With r2SCAN, we obtain for HfCrCo (space group #38) a plasma energy ħω_p of 2.04 eV, a root-mean-square Fermi velocity of 1.61 ×10⁵ m/s, a ρ<sub>0λ</sub> product of 21.1 ×10⁻¹⁶ Ω m², a minimum plasma energy ħω_p of 1.74 eV, a max. plasma freq. of 2.24 eV and an electrical resistivity times electron mean free path (ρ·λ) for transport along the best axis of 17.9 ×10⁻¹⁶ Ω m².

With r²SCAN+rVV10, we obtain for CaY<sub>3</sub>Sb<sub>4</sub> (space group #13) a plasma energy ħω_p of 2.73 eV, a root-mean-square Fermi velocity of 5.16 ×10⁵ m/s, a ρ<sub>0λ</sub> product of 37.1 ×10⁻¹⁶ Ω m², a minimum plasma energy ħω_p of 2.38 eV, a max. plasma freq. of 2.98 eV and an electrical resistivity times electron mean free path (ρ·λ) for transport along the best axis of 31.5 ×10⁻¹⁶ Ω m².

Calculations on Ca<sub>2</sub>Pd<sub>2</sub>Zn (space group #15) with r2SCAN yield a plasma energy ħω_p of 4.07 eV, a root-mean-square Fermi velocity of 5.70 ×10⁵ m/s, a ρ<sub>0λ</sub> product of 17.9 ×10⁻¹⁶ Ω m², a minimum plasma energy ħω_p of 3.46 eV, a max. plasma freq. of 4.85 eV and an electrical resistivity times electron mean free path (ρ·λ) for transport along the best axis of 13.7 ×10⁻¹⁶ Ω m².

With r2SCAN, we obtain for Y<sub>2</sub>RuZn<sub>2</sub> (space group #12) a plasma energy ħω_p of 3.14 eV, a root-mean-square Fermi velocity of 3.33 ×10⁵ m/s, a ρ<sub>0λ</sub> product of 17.8 ×10⁻¹⁶ Ω m², a minimum plasma energy ħω_p of 2.55 eV, a max. plasma freq. of 3.82 eV and an electrical resistivity times electron mean free path (ρ·λ) for transport along the best axis of 12.6 ×10⁻¹⁶ Ω m².

With r²SCAN+rVV10, we obtain for BaSrGa (space group #107) a plasma energy ħω_p of 3.29 eV, a root-mean-square Fermi velocity of 5.00 ×10⁵ m/s, a ρ<sub>0λ</sub> product of 24.6 ×10⁻¹⁶ Ω m², a minimum plasma energy ħω_p of 2.44 eV, a max. plasma freq. of 3.64 eV and an electrical resistivity times electron mean free path (ρ·λ) for transport along the best axis of 20.2 ×10⁻¹⁶ Ω m².

Calculations on CeAu2Cl6 (space group C2/c) with r²SCAN+rVV10 yield a plasma energy ħω_p of 0.50 eV, a root-mean-square Fermi velocity of 0.65 ×10⁵ m/s, a ρ<sub>0λ</sub> product of 207 ×10⁻¹⁶ Ω m², a minimum plasma energy ħω_p of 0.04 eV, a max. plasma freq. of 0.87 eV and an electrical resistivity times electron mean free path (ρ·λ) for transport along the best axis of 72.4 ×10⁻¹⁶ Ω m².

Calculations on CaPt<sub>2</sub>Ge (space group #63) with r2SCAN yield a plasma energy ħω_p of 4.56 eV, a root-mean-square Fermi velocity of 5.93 ×10⁵ m/s, a ρ<sub>0λ</sub> product of 15.3 ×10⁻¹⁶ Ω m², a minimum plasma energy ħω_p of 2.70 eV, a max. plasma freq. of 5.78 eV and an electrical resistivity times electron mean free path (ρ·λ) for transport along the best axis of 9.52 ×10⁻¹⁶ Ω m².

With r2SCAN, we obtain for Bi<sub>4</sub>Ir<sub>6</sub>O<sub>19</sub> (space group #197) a plasma energy ħω_p of 1.00 eV, a root-mean-square Fermi velocity of 1.51 ×10⁵ m/s, a ρ<sub>0λ</sub> product of 82.0 ×10⁻¹⁶ Ω m² and a degree of spin polarization of the current of 9 %.

Calculations on MoRhP (space group #62) with r2SCAN yield a plasma energy ħω_p of 2.36 eV, a root-mean-square Fermi velocity of 2.93 ×10⁵ m/s, a ρ<sub>0λ</sub> product of 27.4 ×10⁻¹⁶ Ω m², a minimum plasma energy ħω_p of 1.89 eV, a max. plasma freq. of 2.98 eV and an electrical resistivity times electron mean free path (ρ·λ) for transport along the best axis of 17.2 ×10⁻¹⁶ Ω m².

Calculations on Co<sub>2</sub>Ni<sub>3</sub> (space group #166) with r2SCAN yield a plasma energy ħω_p of 7.21 eV, a root-mean-square Fermi velocity of 4.66 ×10⁵ m/s, a ρ<sub>0λ</sub> product of 5.49 ×10⁻¹⁶ Ω m², a minimum plasma energy ħω_p of 6.09 eV, a max. plasma freq. of 7.71 eV and an electrical resistivity times electron mean free path (ρ·λ) for transport along the best axis of 4.44 ×10⁻¹⁶ Ω m².

With r2SCAN, we obtain for Y2AgAu4Ga3 (space group P-4m2) a plasma energy ħω_p of 5.45 eV, a root-mean-square Fermi velocity of 6.87 ×10⁵ m/s, a ρ<sub>0λ</sub> product of 11.9 ×10⁻¹⁶ Ω m², a minimum plasma energy ħω_p of 4.48 eV, a max. plasma freq. of 5.87 eV and an electrical resistivity times electron mean free path (ρ·λ) for transport along the best axis of 10.1 ×10⁻¹⁶ Ω m².

With r2SCAN, we obtain for CaPt<sub>6</sub>Ga<sub>4</sub> (space group #187) a plasma energy ħω_p of 3.81 eV, a root-mean-square Fermi velocity of 5.39 ×10⁵ m/s, a ρ<sub>0λ</sub> product of 19.8 ×10⁻¹⁶ Ω m², a minimum plasma energy ħω_p of 3.14 eV, a max. plasma freq. of 4.10 eV and an electrical resistivity times electron mean free path (ρ·λ) for transport along the best axis of 17.5 ×10⁻¹⁶ Ω m².

Calculations on Mg<sub>2</sub>InGe (space group #11) with r2SCAN yield a plasma energy ħω_p of 5.12 eV, a root-mean-square Fermi velocity of 9.20 ×10⁵ m/s, a ρ<sub>0λ</sub> product of 18.2 ×10⁻¹⁶ Ω m², a minimum plasma energy ħω_p of 4.54 eV, a max. plasma freq. of 5.42 eV and an electrical resistivity times electron mean free path (ρ·λ) for transport along the best axis of 16.4 ×10⁻¹⁶ Ω m².

Calculations on C11b Zr<sub>2</sub>Cu with r2SCAN yield a plasma energy ħω_p of 3.79 eV, a root-mean-square Fermi velocity of 4.46 ×10⁵ m/s, a ρ<sub>0λ</sub> product of 16.1 ×10⁻¹⁶ Ω m², a minimum plasma energy ħω_p of 3.43 eV, a max. plasma freq. of 3.96 eV and an electrical resistivity times electron mean free path (ρ·λ) for transport along the best axis of 14.2 ×10⁻¹⁶ Ω m².

Calculations on B2 ScIr with r2SCAN yield a plasma energy ħω_p of 3.57 eV, a root-mean-square Fermi velocity of 6.76 ×10⁵ m/s and a ρ<sub>0λ</sub> product of 29.4 ×10⁻¹⁶ Ω m².

Calculations on TaCoAl (space group #189) with r2SCAN yield a plasma energy ħω_p of 1.05 eV, a root-mean-square Fermi velocity of 2.43 ×10⁵ m/s, a ρ<sub>0λ</sub> product of 116 ×10⁻¹⁶ Ω m², a minimum plasma energy ħω_p of 0.99 eV, a max. plasma freq. of 1.08 eV and an electrical resistivity times electron mean free path (ρ·λ) for transport along the best axis of 110 ×10⁻¹⁶ Ω m².

With r2SCAN, we obtain for Ti2Fe2Zn (space group Immm) a plasma energy ħω_p of 3.80 eV, a root-mean-square Fermi velocity of 3.13 ×10⁵ m/s, a ρ<sub>0λ</sub> product of 11.8 ×10⁻¹⁶ Ω m², a minimum plasma energy ħω_p of 3.22 eV, a max. plasma freq. of 4.33 eV and an electrical resistivity times electron mean free path (ρ·λ) for transport along the best axis of 10.7 ×10⁻¹⁶ Ω m².

With r2SCAN, we obtain for Pt3Ag4 (space group C2/m) a plasma energy ħω_p of 5.36 eV, a root-mean-square Fermi velocity of 6.60 ×10⁵ m/s, a ρ<sub>0λ</sub> product of 12.3 ×10⁻¹⁶ Ω m², a minimum plasma energy ħω_p of 4.25 eV, a max. plasma freq. of 6.44 eV and an electrical resistivity times electron mean free path (ρ·λ) for transport along the best axis of 8.76 ×10⁻¹⁶ Ω m².

Calculations on YPo (space group Fm-3m) with r²SCAN+rVV10 yield a plasma energy ħω_p of 5.40 eV, a root-mean-square Fermi velocity of 7.13 ×10⁵ m/s and a ρ<sub>0λ</sub> product of 12.8 ×10⁻¹⁶ Ω m².

Calculations on BaRhSn (space group #129) with r2SCAN yield a plasma energy ħω_p of 3.19 eV, a root-mean-square Fermi velocity of 3.77 ×10⁵ m/s, a ρ<sub>0λ</sub> product of 19.3 ×10⁻¹⁶ Ω m², a minimum plasma energy ħω_p of 2.76 eV, a max. plasma freq. of 3.39 eV and an electrical resistivity times electron mean free path (ρ·λ) for transport along the best axis of 17.3 ×10⁻¹⁶ Ω m².

Calculations on W<sub>3</sub>Ir<sub>5</sub> (space group #65) with r2SCAN yield a plasma energy ħω_p of 4.91 eV, a root-mean-square Fermi velocity of 4.86 ×10⁵ m/s, a ρ<sub>0λ</sub> product of 10.7 ×10⁻¹⁶ Ω m², a minimum plasma energy ħω_p of 4.80 eV, a max. plasma freq. of 4.99 eV and an electrical resistivity times electron mean free path (ρ·λ) for transport along the best axis of 10.5 ×10⁻¹⁶ Ω m².

With r2SCAN, we obtain for Sc3Al (space group Pm-3m) a plasma energy ħω_p of 2.94 eV, a root-mean-square Fermi velocity of 3.09 ×10⁵ m/s, a ρ<sub>0λ</sub> product of 19.2 ×10⁻¹⁶ Ω m² and a degree of spin polarization of the current of 16 %.

With r2SCAN, we obtain for Mn<sub>2</sub>Pt<sub>8</sub>Zn (space group #12) a plasma energy ħω_p of 2.82 eV, a root-mean-square Fermi velocity of 2.46 ×10⁵ m/s, a ρ<sub>0λ</sub> product of 19.2 ×10⁻¹⁶ Ω m², a minimum plasma energy ħω_p of 2.67 eV, a max. plasma freq. of 2.99 eV and an electrical resistivity times electron mean free path (ρ·λ) for transport along the best axis of 16.7 ×10⁻¹⁶ Ω m².

With r2SCAN, we obtain for LaY2Ga6 (space group P6/mmm) a plasma energy ħω_p of 4.09 eV, a root-mean-square Fermi velocity of 6.01 ×10⁵ m/s, a ρ<sub>0λ</sub> product of 18.5 ×10⁻¹⁶ Ω m², a minimum plasma energy ħω_p of 3.87 eV, a max. plasma freq. of 4.19 eV and an electrical resistivity times electron mean free path (ρ·λ) for transport along the best axis of 17.8 ×10⁻¹⁶ Ω m².

Calculations on Sc<sub>5</sub>AsSe<sub>5</sub> (space group #12) with r2SCAN yield a plasma energy ħω_p of 3.41 eV, a root-mean-square Fermi velocity of 5.37 ×10⁵ m/s, a ρ<sub>0λ</sub> product of 23.6 ×10⁻¹⁶ Ω m², a minimum plasma energy ħω_p of 2.93 eV, a max. plasma freq. of 3.69 eV and an electrical resistivity times electron mean free path (ρ·λ) for transport along the best axis of 20.8 ×10⁻¹⁶ Ω m².

With r2SCAN, we obtain for Mg2Cu3Ge2 (space group C2/m) a plasma energy ħω_p of 5.36 eV, a root-mean-square Fermi velocity of 7.73 ×10⁵ m/s, a ρ<sub>0λ</sub> product of 14.3 ×10⁻¹⁶ Ω m², a minimum plasma energy ħω_p of 4.66 eV, a max. plasma freq. of 5.94 eV and an electrical resistivity times electron mean free path (ρ·λ) for transport along the best axis of 11.4 ×10⁻¹⁶ Ω m².

With r2SCAN, we obtain for ZrNiH (space group Cmcm) a plasma energy ħω_p of 4.61 eV, a root-mean-square Fermi velocity of 4.49 ×10⁵ m/s, a ρ<sub>0λ</sub> product of 11.0 ×10⁻¹⁶ Ω m², a minimum plasma energy ħω_p of 2.67 eV, a max. plasma freq. of 5.64 eV and an electrical resistivity times electron mean free path (ρ·λ) for transport along the best axis of 7.37 ×10⁻¹⁶ Ω m².

With r2SCAN, we obtain for Ca<sub>2</sub>Ni<sub>3</sub>ZnP<sub>4</sub> (space group #115) a plasma energy ħω_p of 3.71 eV, a root-mean-square Fermi velocity of 5.13 ×10⁵ m/s, a ρ<sub>0λ</sub> product of 19.0 ×10⁻¹⁶ Ω m², a minimum plasma energy ħω_p of 2.40 eV, a max. plasma freq. of 4.22 eV and an electrical resistivity times electron mean free path (ρ·λ) for transport along the best axis of 14.9 ×10⁻¹⁶ Ω m².

With r2SCAN, we obtain for BaMg2PtIn (space group I4mm) a plasma energy ħω_p of 4.77 eV, a root-mean-square Fermi velocity of 5.77 ×10⁵ m/s, a ρ<sub>0λ</sub> product of 13.8 ×10⁻¹⁶ Ω m², a minimum plasma energy ħω_p of 4.71 eV, a max. plasma freq. of 4.80 eV and an electrical resistivity times electron mean free path (ρ·λ) for transport along the best axis of 12.4 ×10⁻¹⁶ Ω m².

With r2SCAN, we obtain for YAu2ZnAl (space group I-4m2) a plasma energy ħω_p of 6.36 eV, a root-mean-square Fermi velocity of 8.02 ×10⁵ m/s, a ρ<sub>0λ</sub> product of 10.1 ×10⁻¹⁶ Ω m², a minimum plasma energy ħω_p of 5.32 eV, a max. plasma freq. of 6.83 eV and an electrical resistivity times electron mean free path (ρ·λ) for transport along the best axis of 8.78 ×10⁻¹⁶ Ω m².

With r2SCAN, we obtain for Hf<sub>2</sub>AgZn<sub>3</sub> (space group #69) a plasma energy ħω_p of 4.69 eV, a root-mean-square Fermi velocity of 4.57 ×10⁵ m/s, a ρ<sub>0λ</sub> product of 10.9 ×10⁻¹⁶ Ω m², a minimum plasma energy ħω_p of 3.25 eV, a max. plasma freq. of 6.53 eV and an electrical resistivity times electron mean free path (ρ·λ) for transport along the best axis of 5.90 ×10⁻¹⁶ Ω m².

Calculations on La<sub>3</sub>Au<sub>8</sub>Al<sub>3</sub> (space group #12) with r2SCAN yield a plasma energy ħω_p of 3.42 eV, a root-mean-square Fermi velocity of 4.42 ×10⁵ m/s, a ρ<sub>0λ</sub> product of 20.1 ×10⁻¹⁶ Ω m², a minimum plasma energy ħω_p of 2.67 eV, a max. plasma freq. of 4.27 eV and an electrical resistivity times electron mean free path (ρ·λ) for transport along the best axis of 13.6 ×10⁻¹⁶ Ω m².